Calculated properties

SnPdRhTi (I-4m2) was studied in r2SCAN, where its interband part of Im ε(ω) at a photon energy of 0.5 eV equals 54, its interband part of Im ε(ω) at a photon energy of 0.75 eV equals 43, its interband part of Im ε(ω) at a photon energy of 1 eV equals 33, its interband part of Im ε(ω) at a photon energy of 1.25 eV equals 29, its interband part of Im ε(ω) at a photon energy of 1.5 eV equals 23 and its interband part of Im ε(ω) at a photon energy of 2 eV equals 20.
Within r2SCAN, ordered Zn2In0.5Ga0.5 (F-43m) is found to have an EFG V_zz (Zn) of -3.10 ×10²¹ V/m², a zinc electric field gradient (EFG) asymmetry parameter of 0.00, a magnitude of C_Q(Zn) of 9.16 MHz, a highest ν_NQR(Zn) of 2.75 MHz, an EFG V_zz (In) of 0.00 ×10²¹ V/m² and an EFG V_zz (Ga) of 0.00 ×10²¹ V/m².
Within r2SCAN, ScPt5Al2 (I4/mmm) is found to have a bare Drude plasma energy of 4.18 eV, a minimum unscreened plasma energy over polarizations of 3.87 eV, an absorptance averaged over the solar spectrum in the opaque limit of 45 %, a light transmittance τ_v of a 10 nm layer of 18 % and an avg. Im ε_inter for λ from 800 to 2500 nm of 25.
Ca2Ir4AlGe3 (P-4m2) was studied in r2SCAN, where its EFG V_zz (Ca) equals 0.80 ×10²¹ V/m², its calcium electric field gradient (EFG) asymmetry parameter equals 0.41, its magnitude of C_Q(Ca) equals 0.794 MHz, its highest ν_NQR(Ca) equals 0.167 MHz, its EFG V_zz (Al) equals -0.85 ×10²¹ V/m² and its aluminum electric field gradient (EFG) asymmetry parameter equals 0.00.
Hf4SnAsN2 (P-6m2) was studied in r2SCAN, where its elastic tensor component C11 equals 269 GPa, its elastic tensor component C12 equals 107 GPa, its elastic tensor component C13 equals 125 GPa, its elastic tensor component C33 equals 305 GPa and its elastic tensor component C44 equals 121 GPa.
W14TaTi (Cmmm) was studied in r2SCAN, where its interband part of Im ε(ω) at a photon energy of 0.5 eV equals 46, its interband part of Im ε(ω) at a photon energy of 0.75 eV equals 33, its interband part of Im ε(ω) at a photon energy of 1 eV equals 36, its interband part of Im ε(ω) at a photon energy of 1.25 eV equals 35, its interband part of Im ε(ω) at a photon energy of 1.5 eV equals 32 and its interband part of Im ε(ω) at a photon energy of 2 eV equals 24.
Within r2SCAN, In5Rh2Ca (Immm) is found to have an interband part of Im ε(ω) at a photon energy of 0.5 eV of 63, an interband part of Im ε(ω) at a photon energy of 0.75 eV of 50, an interband part of Im ε(ω) at a photon energy of 1 eV of 40, an interband part of Im ε(ω) at a photon energy of 1.25 eV of 27, an interband part of Im ε(ω) at a photon energy of 1.5 eV of 22 and an interband part of Im ε(ω) at a photon energy of 2 eV of 18.
IrAg2LiF8 (P2/m) was studied in r2SCAN+rVV10 shifted to the HSE06 gap, where its RI at 589 nm (along b) equals 0.61, its n (λ = 589 nm, E at 49° to a) equals 0.98 and its n(589 nm) at 41° from c equals 1.24.
In2BP3O12 (P6_3/m) was studied in r2SCAN, where its G equals 38.2 GPa, its E-modulus equals 96.2 GPa, its Poisson ratio equals 0.26, its crystal density equals 3.84 g/cm^3, its bulk modulus equals 66.4 GPa and its Ranganathan–Ostoja-Starzewski anisotropy index equals 0.70. Experimentally, In2BP3O12 (hexagonal) has a density of 3.901 g/cm³ (calculated from X-ray cell).
Pt4Y2La (Immm) was studied in r2SCAN, where its elastic tensor component C44 equals 18.5 GPa, its elastic tensor component C55 equals 19.6 GPa and its elastic tensor component C66 equals 45.4 GPa.
Yb2CuS2O14Te2 (P-1) was studied in HSE06, where its theoretical E_gap equals 4.13 eV.
CuIn (C2/m) was studied in r2SCAN, where its atomic volume equals 17.3 Å³ per atom.